First-principles data

Task: estimate the DFT-HSE06 result for NaInGeO4 (Pnma).
Answer: theoretical E_gap 4.1 eV

Task: estimate the DFT-r2SCAN result for B22P3S4 (P-3m1).
Answer: volume per atom 10 Å3/atom

Task: estimate the DFT-HSE06 result for Fe2CaBaN2 (P-4m2).
Answer: theoretical E_gap 0.0 eV

Q: What does r²SCAN+U give for GdFeO3-type TiYO3?
A: The ρ_calc is 5.28 g/cm3 and the energy relative to the most stable decomposition products is -42 meV per atom.

Task: estimate the Boltzmann equation in r²SCAN, with Cs's mass set to 300 result for Cs2ZnTe2 (Ibam) (temperature: 300, mass of: Cs, mass: 300.0).
Answer: relative coherence contribution to the lattice thermal conductivity at 300 K (BTE, r2SCAN, one element's mass changed) 7.24 %, Γ_4ph/Γ_total of heat-carrying phonons at 300 K (r2SCAN, BTE, mass of one element changed) 10.8 %, κ-weighted median phonon MFP at 300 K with mass substitution on one element (Boltzmann transport, r2SCAN meta-GGA) 32.1 nm, r2SCAN phonon thermal conductivity in the a direction at 300 K from Boltzmann transport theory with one element's mass artificially altered 0.51 W/m-K, κl,b (300 K, BTE, r2SCAN, mass substitution on one element) 0.33 W/m-K and phonon thermal conductivity in the c direction at 300 K from the BTE with r2SCAN force constants and one element assigned a different mass 1.17 W/m-K

Q: What does DFT-r2SCAN give for the (0001) surface of Mn2Ni8Ga3Al2Si (R-3m)?
A: The surface formation energy is 1.8 J/m^2.

Q: What does DFT-r2SCAN give for the (411) RuMo4Si3 surface (I4/mcm)?
A: The surface formation energy is 2.4 J/m^2.

Q: What does DFT-r2SCAN give for ScCaB3O7 (Cmm2)?
A: The heat of formation is -3.1 eV atom⁻¹.

Q: What does DFT-r2SCAN give for ErHPo (P-6m2)?
A: The modulus of rigidity is 51 GPa and the tensile modulus is 123 GPa.

Task: estimate the DFT-r2SCAN result for the (110) USr3O6 surface (P2_1/c).
Answer: surface formation energy 1.0 J/m^2

Q: What does DFT-r2SCAN give for Mo5Nb6Hf (P3m1)?
A: The electrical resistivity of a square nanowire 8 nm wide at 300 K (r2SCAN) is 25.1 μΩ cm.

Q: What does r²SCAN+U+rVV10 give for CuBF5 (P2_12_12_1)?
A: The heat of formation is -2.6 eV atom⁻¹.